Computed values

With HSE06 hybrid DFT, we obtain for strontium orthogermanate [P2_1/m] a computed widest gap near the Fermi level of 5.356 eV and a computed gap between filled and empty levels of 5.356 eV.
Calculations on the (110) surface plane of Ru-Co compound Ru2Co3 [Immm] (8.4 Å thick layer) with DFT-LDA yield a work function of 5.3 eV.
Calculations on the (10-10) surface plane of W-Co-Al compound WCo4Al [P-3m1] (8.0 Å thick layer) with r²SCAN+rVV10 yield a surface energy of 2.7 J/m².
With PET-MAD-S 1.6 (machine-learned potential), we obtain for NaGeF2Br [P2_1/m] a highest zone-centre vibration of the computed cell of 485.1 cm⁻¹.
With PBEsol+U, we obtain for TbH2O2Cl [P2_1/m] (remark: not the ground state) a net magnetic moment of 1.0 μB per atom.
Calculations on Ta2Mo2WCrN6 [Cm] with r2SCAN meta-GGA yield a density of states within about 0.4 eV of the Fermi level of 0.390 states/eV per atom and an energy of mixing from Ta2Mo3CrN6 and Ta2W3CrN6 in the C2/m structure of 1.241 meV/atom.
Calculations on a two-dimensional (2D) nanosheet of SnSSe [P6_3mc] (3 layers thick) with LAK yield a computed smallest direct gap of 1.316 eV.
With MACE-MPA-0 (machine-learned potential), we obtain for Ba2Sr6Ca [C2/m] a bulk modulus of 13 GPa.
Calculations on the (001) surface plane of Ta-Nb-W compound TaNb2W8 [C2/m] (6.9 Å thick layer) with r2SCAN meta-GGA yield a mean distance to the nearest neighbour of 2.638 Å, a distance between the film's outermost nuclei of 5.785 Å and a shortest distance between two atoms of 2.569 Å.
With rMS-RPBEl, we obtain for a platinum-on-iron substitution (Pt_Fe) in Fe-Ir compound FeIr7 [I4/mmm] (1 in every 4 substituted) (remark: doubtful) a net spin moment of the cell of 4.054 μB.
With HSE12s, we obtain for the (001) surface plane of Ba-Pt-Al compound BaPtAl2 [Cmcm] (11.0 Å thick layer) a density of states within about 0.2 eV of the Fermi level of 0.491 states/eV per atom.
Calculations on a Heusler NbNi2Ga(110) slab [Fm-3m] (4.2 Å thick layer) with DFT-LDA yield a density of states within about 0.2 eV of the Fermi level of 0.893 states/eV per atom.